Calculated properties

Calculations on Mg₂SnZnO₄ (space group Pmm2) with r2SCAN+rVV10 yield an electron effective mass of 0.37 m_e.

With PBEsol, we obtain for MgHfCu₄Zn₂ (space group P4/mmm) a bulk modulus of 118 GPa.

With HSE06, we obtain for RbTlO₂ (space group R3m) a theoretical band gap of 2.09 eV.

Calculations on SrN₃I (space group P2₁/m) with r2SCAN+D3(BJ) yield a formation energy of -0.81 eV/atom.

Calculations on CaAgRhH₆ (space group F4̄3m) with r²SCAN yield an electron effective mass of 0.56 m_e.

Calculations on Ca₂AlTaO₆ (space group Fm3̄m) with PBEsol yield a Poisson's ratio (Hill average) of 0.256, a longitudinal speed of sound in a polycrystal of 7.671 km/s, a transverse speed of sound in a polycrystal of 4.394 km/s and an elastic Debye temperature of 648.8 K.

Calculations on NaInZrSe₃ (space group P2₁/m) (keeping the AgInZrSe₃ lattice) with HSE06 yield a theoretical band gap of 1.21 eV.

With PBEsol, we obtain for Li₄SrSb₂ (space group R3̄m) (remark: without LO-TO splitting) a highest zone-center phonon of 391 cm-1.

Calculations on Ta₃Sc₂Zn (space group P4/mmm) with PBEsol yield a lowest optical phonon at the zone centre (negative if imaginary) of 51.05 cm⁻¹.

With TM, we obtain for MgPd2Al (space group P4/mmm) a density of states within about 0.4 eV of the Fermi level of 0.371 states/eV per atom.

Calculations on Cu2SnS3 (space group Cc) (at 3 GPa) with PET-MAD-S 1.6 (machine-learned potential) (remark: without LO-TO splitting) yield a highest zone-center phonon of 369 cm-1.

Calculations on TaTi₃CN (space group Cm) with r2SCAN+SOC yield a theoretical band gap of 0.00 eV.

With PET-MAD-S 1.6 (machine-learned potential), we obtain for FrTl₂Cl₃ (space group I4/mmm) a volume of 37.5 Å³/atom.

With LDA, we obtain for ordered CaHf₀.₅Zr₀.₅Sb₂ (space group P2/m) a density of states within about 0.4 eV of the Fermi level of 0.281 states/eV per atom.

Calculations on CuZr₃N (space group Pmmm) with HSE06 yield a lowest optical phonon at the zone centre (negative if imaginary) of 74.59 cm⁻¹.

Calculations on RbLiHgF₆ (space group P312) with HSE06 (remark: without LO-TO splitting) yield a highest zone-center phonon of 467 cm-1.

Calculations on MgNbAl₄ (space group F4̄3m) with PBEsol yield a density of 3.754 g/cm³, a mean distance to the nearest neighbour of 2.747 Å, a lattice constant a of 7.358 Å and a mean distance from the Mg site to its 16 nearest neighbours of 3.085 Å.

Calculations on Ta₅Mo₂ (space group R3̄m) with PET-OMAD-S (machine-learned potential) (remark: without LO-TO splitting) yield a highest zone-center phonon of 220 cm-1.

With LDA, we obtain for Zr₂VW (space group R3̄m) (remark: doubtful: it includes the strain energy of another functional's geometry) a formation energy of 0.20 eV/atom.

With r2SCAN+SOC, we obtain for SrPt₂Zn₃ (space group P6/mmm) (+2.25% shear, axes [112̄0] and [11̄00]) a density of states within about 0.2 eV of the Fermi level of 0.339 states/eV per atom, an energy relative to the unstrained cell of 1.215 meV/atom and a shear stress of 0.929 GPa.

With MACE-MPA-0+D3(BJ) (machine-learned potential), we obtain for GaInS₃ (space group Cmc2₁) a highest zone-centre vibration of the computed cell of 370.3 cm⁻¹.

Calculations on CaIrSn (space group P4/nmm) with r²SCAN (remark: without LO-TO splitting) yield a highest zone-center phonon of 207 cm-1.

Calculations on zinc blende Si₀.₅Ge₀.₅ (space group F4̄3m) (+2.25% uniaxial deformation along [110]) with PBEsol yield an energy relative to the unstrained cell of 4.683 meV/atom and a uniaxial stress, positive in tension of 3.094 GPa.

With HSE06, we obtain for thortveitite-type cadmium pyrovanadate a theoretical band gap of 3.92 eV.